We ran PBE0-D3(BJ) on the gas-phase reaction NbF5 + H2 → NbHF4 + HF (remark: not checked against measurements; the saddle lies below the separated products) and found that its single-step enthalpy of the transition state relative to separated reactants at 298 K is 139.8 kJ mol⁻¹ and its ΔS‡ (298 K, 1 bar), one step, relative to separated reactants is -109 J/(mol K). When the gas-phase reaction GeCl3(NiPr2) → GeHCl3 + iPrN=CMe2 is calculated with ωB97M-V//PBE0-D3(BJ) (remark: not checked against measurements), the one-step enthalpy of the transition state relative to the reactants at 298 K is 262.0 kJ mol⁻¹, the GTS − G_reactants at 298 K and 1 bar, single step is 264 kJ mol⁻¹, the GTS − G_reactants at 500 K and 1 bar, single step is 265 kJ mol⁻¹ and the GTS − G_reactants at 700 K and 1 bar, single step is 266 kJ mol⁻¹. When the gas-phase reaction RhCp(cod) + NH3 → Rh(NH2)(cod) + CpH (cod: 1,5-cyclooctadiene) is calculated with ωB97M(2)//PBE0-D3(BJ) (remark: not checked against measurements; the saddle lies below the separated products; the barrier from the reactants' complex may be much higher), the single-step enthalpy of the transition state relative to separated reactants at 298 K is 168.5 kJ mol⁻¹. When Ni(CH2CHCH2)2 + HCOOH → Ni(CH2CHCH2)(HCOO) + CH3CHCH2 (gas-phase protonolysis) is calculated with PW6B95-D3(BJ)//ωB97X-D3(BJ) (remark: the same calculation in ωB97M-V missed its lab check on activation energies), the Δ‡H at 298 K (singlet PES, referenced to separated reactants) is 38.4 kJ mol⁻¹. When the gas-phase reaction SiCl3OCH(CH2N(CH3)2)(CH3) → CH3N(CH3)CH2CHCH2 + SiCl3OH is calculated with ωB97M-V//PBE0-D3(BJ) (remark: this method missed its lab check on main-group barriers), the Eyring activation enthalpy at 298 K (single step) is 229.9 kJ mol⁻¹. When the gas-phase ligand exchange Rh(acac)3 + AlH3 → RhH(acac)2 + AlH2(acac) (acac: acetylacetonate) is calculated with r²SCAN-D4//ωB97X-D3(BJ) (remark: not checked against measurements), the Δ‡H at 298 K (singlet PES, referenced to separated reactants) is 30.6 kJ mol⁻¹. We ran ωB97M-V//ωB97X-D3(BJ) on the gas-phase oxidative addition of CH4 to RhCl(CO) to form RhH(CH3)Cl(CO) (remark: this method missed its lab check on activation energies) and found that its H(TS) − H(separated reactants) at 298 K on the triplet (S = 1) surface is 123.5 kJ mol⁻¹. We ran PW6B95-D3(BJ)//ωB97X-D3(BJ) on the gas-phase oxidative addition of SiH2Cl2 to CuI to form Cu(SiH2Cl)ClI (remark: the same calculation in ωB97M-V missed its lab check on activation energies) and found that its H(TS) − H(separated reactants) at 298 K on the triplet (S = 1) surface is 194.8 kJ mol⁻¹. We ran PBE0-D3(BJ)//ωB97X-D3(BJ) on the gas-phase reaction MoCl5 + B(OH)(OSiH3)2 → Mo(OB(OSiH3)2)Cl4 + HCl (second reactant: a molecular model of boron's hydroxyl; surface modeled: silica) (remark: not checked against measurements) and found that its doublet TS enthalpy relative to isolated reactants (T = 298 K) is 20.5 kJ mol⁻¹. We ran ωB97M-V//PBE0-D3(BJ) on the gas-phase reaction GaMe2(OiPr) + NH3 → GaMe(NH2)(OiPr) + CH4 (remark: not checked against measurements; the barrier from the reactants' complex may be much higher) and found that its single-step enthalpy of the transition state relative to separated reactants at 298 K is 89.7 kJ mol⁻¹, its ΔG‡ (298 K, 1 bar), one step, relative to separated reactants is 137 kJ mol⁻¹, its ΔG‡ (500 K, 1 bar), one step, relative to separated reactants is 169 kJ mol⁻¹ and its ΔG‡ (700 K, 1 bar), one step, relative to separated reactants is 200 kJ mol⁻¹. We ran ωB97M-V//PBE0-D3(BJ) on the gas-phase reaction Si(iPr)Cl3 → SiHCl3 + propene (remark: not checked against measurements) and found that its one-step enthalpy of the transition state relative to the reactants at 298 K is 342.3 kJ mol⁻¹, its GTS − G_reactants at 298 K and 1 bar, single step is 343 kJ mol⁻¹, its GTS − G_reactants at 500 K and 1 bar, single step is 344 kJ mol⁻¹ and its GTS − G_reactants at 700 K and 1 bar, single step is 346 kJ mol⁻¹. When the gas-phase oxidative addition WCp2 + H2O → WHCp2(OH) is calculated with PW6B95-D3(BJ)//ωB97X-D3(BJ) (remark: the same calculation in ωB97M-V missed its lab check on activation energies; strong spin-orbit coupling is left out), the Δ‡H at 298 K (singlet PES, referenced to separated reactants) is 12.6 kJ mol⁻¹. We ran PBE0-D3(BJ) on the gas-phase reaction TiCp(OMe)3 + H2O → Ti(OH)(OMe)3 + CpH (remark: not checked against measurements; the barrier from the reactants' complex may be much higher) and found that its single-step enthalpy of the transition state relative to separated reactants at 298 K is 73.1 kJ mol⁻¹ and its ΔS‡ (298 K, 1 bar), one step, relative to separated reactants is -155 J/(mol K). When the gas-phase reaction Al(CH3)ClI → AlI + CH3Cl is calculated with ωB97M-V//PBE0-D3(BJ) (remark: this method missed its lab check on main-group barriers; the program warned about an electronic state), the Eyring activation enthalpy at 298 K (single step) is 424.5 kJ mol⁻¹. When the gas-phase reaction Hf(CH3O)(MeCp)2(CH3) + HOSiH2OSiH2OH → Hf(OSiH2OSiH2OH)(CH3O)(MeCp)2 + CH4 (second reactant: a molecular model of a pair of neighbouring silanols; surface modeled: silica) is calculated with ωB97M-V//ωB97X-D3(BJ) (remark: not checked against measurements; a proton relay through the neighboring OH wasn't searched, and can be far lower), the Δ‡H at 298 K (singlet PES, referenced to separated reactants) is 1.3 kJ mol⁻¹. When the gas-phase reaction InH2(NHMe) → InH3 + HN=CH2 is calculated with PBE0-D3(BJ) (remark: not checked against measurements), the one-step enthalpy of the transition state relative to the reactants at 298 K is 139.2 kJ mol⁻¹ and the entropy of activation at 298 K and 1 bar (one step) is -10 J/(mol K). We ran r²SCAN-D4//ωB97X-D3(BJ) on the gas-phase oxidative addition Rh(C2H4)(acac) + NH3 → RhH(C2H4)(acac)(NH2) (acac: acetylacetonate) (remark: the same calculation in ωB97M-V missed its lab check on activation energies) and found that its Δ‡H at 298 K (singlet PES, referenced to separated reactants) is -27.9 kJ mol⁻¹. When the gas-phase reaction CH3NHCH2CH2N(CH3)CH3 → CH3N(CH3)CH2CH2NCH2 + H2 is calculated with ωB97M(2)//PBE0-D3(BJ) (remark: the same calculation in ωB97M-V missed its lab check on main-group barriers), the Eyring activation enthalpy at 298 K (single step) is 291.5 kJ mol⁻¹. When the gas-phase reaction RuCp(dmpd) + H2 → RuCpH + Hdmpd (dmpd: 2,4-dimethylpentadienyl) is calculated with ωB97M-V//PBE0-D3(BJ) (remark: not checked against measurements; the saddle lies below the separated products; oxidative addition wasn't searched), the single-step enthalpy of the transition state relative to separated reactants at 298 K is 191.4 kJ mol⁻¹, the ΔG‡ (298 K, 1 bar), one step, relative to separated reactants is 225 kJ mol⁻¹, the ΔG‡ (500 K, 1 bar), one step, relative to separated reactants is 249 kJ mol⁻¹ and the ΔG‡ (700 K, 1 bar), one step, relative to separated reactants is 274 kJ mol⁻¹. We ran PW6B95-D3(BJ)//ωB97X-D3(BJ) on the gas-phase reaction HfCpCl3 + Si(NH2)(OSiH3)3 → Hf(NH2)CpCl2 + SiCl(OSiH3)3 (second reactant: a molecular model of an amino group on oxide; surface modeled: silicon oxynitride) (remark: not checked against measurements; the saddle lies below the separated products; another of the model's groups binds in the highest saddle, which may lie too low) and found that its Δ‡H at 298 K (singlet PES, referenced to separated reactants) is 6.6 kJ mol⁻¹. When the gas-phase reaction MoCl5 + Si(NH2)4 → Mo(NHSi(NH2)3)Cl4 + HCl (second reactant: a molecular model of an amino group; surface modeled: silicon nitride) is calculated with ωB97M-V//ωB97X-D3(BJ) (ωB97X-V for some structures) (remark: not checked against measurements; another of the model's groups binds in the highest saddle, which may lie too low), the doublet TS enthalpy relative to isolated reactants (T = 298 K) is -18.2 kJ mol⁻¹. We ran PBE0-D3(BJ) on the gas-phase reaction BiH2(nPr) → BiH + C3H8 (remark: not checked against measurements; the products need a change of spin) and found that its one-step enthalpy of the transition state relative to the reactants at 298 K is 141.5 kJ mol⁻¹ and its entropy of activation at 298 K and 1 bar (one step) is 4 J/(mol K). When the gas-phase oxidative addition Ir(acac)(cod) + HCl → IrH(acac)(cod)Cl (acac: acetylacetonate, cod: 1,5-cyclooctadiene) is calculated with PBE0-D3(BJ)//ωB97X-D3(BJ) (remark: the same calculation in ωB97M-V missed its lab check on activation energies), the Δ‡H at 298 K (singlet PES, referenced to separated reactants) is 21.9 kJ mol⁻¹. When the gas-phase reaction HfCl3(NHMe) → HfHCl3 + HN=CH2 is calculated with ωB97M-V//PBE0-D3(BJ) (remark: not checked against measurements; the saddle lies below the separated products), the one-step enthalpy of the transition state relative to the reactants at 298 K is 184.4 kJ mol⁻¹, the GTS − G_reactants at 298 K and 1 bar, single step is 188 kJ mol⁻¹, the GTS − G_reactants at 500 K and 1 bar, single step is 190 kJ mol⁻¹ and the GTS − G_reactants at 700 K and 1 bar, single step is 191 kJ mol⁻¹. We ran r²SCAN-D4//PBE0-D3(BJ) on the gas-phase reaction InMe2(OtBu) → InMe2(OH) + Me2C=CH2 (remark: not checked against measurements) and found that its one-step enthalpy of the transition state relative to the reactants at 298 K is 231.6 kJ mol⁻¹. When the addition reaction OsO4 + H2O → OsO3(OH)2 in the gas phase is calculated with PW6B95-D3(BJ)//ωB97X-D3(BJ) (remark: not checked against measurements), the Δ‡H at 298 K (singlet PES, referenced to separated reactants) is 112.2 kJ mol⁻¹. When the gas-phase oxidative addition IrCp(CO) + CH3OH → IrH(CH3O)Cp(CO) is calculated with PW6B95-D3(BJ)//ωB97X-D3(BJ) (remark: the same calculation in ωB97M-V missed its lab check on activation energies; strong spin-orbit coupling is left out), the Δ‡H at 298 K (singlet PES, referenced to separated reactants) is -36.8 kJ mol⁻¹. When the gas-phase silylation Nb((CH3)3CN)(N(CH3)2)3 + SiH4 → Nb((CH3)3CN)(N(CH3)2)2(SiH3) + HN(CH3)2 is calculated with PBE0-D3(BJ)//ωB97X-D3(BJ) (remark: not checked against measurements), the Δ‡H at 298 K (singlet PES, referenced to separated reactants) is 94.2 kJ mol⁻¹. When the gas-phase reaction Ru(EtCp)(dmpd) + H2O → Ru(EtCp)(OH) + Hdmpd (dmpd: 2,4-dimethylpentadienyl) is calculated with ωB97M-V//PBE0-D3(BJ) (remark: not checked against measurements; the saddle lies below the separated products; the barrier from the reactants' complex may be much higher), the single-step enthalpy of the transition state relative to separated reactants at 298 K is 94.0 kJ mol⁻¹, the ΔG‡ (298 K, 1 bar), one step, relative to separated reactants is 141 kJ mol⁻¹, the ΔG‡ (500 K, 1 bar), one step, relative to separated reactants is 174 kJ mol⁻¹ and the ΔG‡ (700 K, 1 bar), one step, relative to separated reactants is 206 kJ mol⁻¹. We ran r²SCAN-D4//ωB97X-D3(BJ) on the addition reaction MoO2F2 + H2 → MoH(O)(OH)F2 in the gas phase (remark: not checked against measurements) and found that its Δ‡H at 298 K (singlet PES, referenced to separated reactants) is 148.0 kJ mol⁻¹. We ran PBE0-D3(BJ) on the gas-phase reaction MoOBr4 + SiH4 → Mo(O)HBr3 + SiH3Br (remark: not checked against measurements) and found that its single-step enthalpy of the transition state relative to separated reactants at 298 K is 73.7 kJ mol⁻¹ and its ΔS‡ (298 K, 1 bar), one step, relative to separated reactants is -141 J/(mol K). When the gas-phase reaction GeCp2 + H2O → GeCp(OH) + CpH is calculated with ωB97M(2)//PBE0-D3(BJ) (remark: not checked against measurements; the barrier from the reactants' complex may be much higher), the single-step enthalpy of the transition state relative to separated reactants at 298 K is 56.1 kJ mol⁻¹.